DFT results

Crystal  Case  Functional  Remark  E − 0.5 E(perovskite BaTiO₃) − 0.5 E(perovskite CaZrO₃) [meV per formula unit]
perovskite BaTiO3 with 4 Ca for Ba and 4 Zr for Ti in 8 formula units  one quasi-random cell, stress-free  DFT-PBEsol  not checked against measurements; the perovskite cell's tilts and polarity may come from its cation order  176.2